Crystal & Space group & Case & Theory & Harmonic mean of the directional hole effective masses [m0] \\
\hline
triclinic C$_{24}$H$_{56}$BiI$_9$N$_4$ & P$\bar{1}$ & +3% axial strain in the [010] direction & r²SCAN+SOC & 3.952 \\